DFT results

Calculations on Ce substituting for Ba in BaTiO3 (space group Amm2) (1 in 6) with r2SCAN yield an energy of substitution of -0.73 eV.
With PBEsol, we obtain for Fe substituting for Al (5-fold site) in La2CuGa4Al3 (space group C222) (1 in 9) an energy of substitution of 0.40 eV.
With SOGGA, we obtain for a neutral native Au interstitial in Al2Au3 (space group R-3m) (35-atom host supercell) an electronic DOS in a window of about ±0.4 eV centered on the Fermi energy of 0.319 states/eV per atom.
Calculations on a Sb-on-Ge substitution in ZrBaGeO5 (space group C2/c) (1-in-4 replacement) with PBEsol yield an energy of substitution of 2.63 eV.